DFT results

Crystal  Case  Theory  Remark  Isotropic ²⁹Si hyperfine coupling a [MHz]  Axial ²⁹Si hyperfine coupling b (A∥ = a + 2b) [MHz]
diamond cubic Si  substitutional gold impurity (Au_Si), charge 0, spin 1/2, about C1 symmetry, nucleus: Si with 3 Si at 2.33 to 2.36 Å and 1 Au at 2.44 Å, with the most spin  PBEsol on HSE06 geometries  not the lowest state that a search found; the ground state is unsure; the isotropic part lacks core polarization  -68.6  -19.5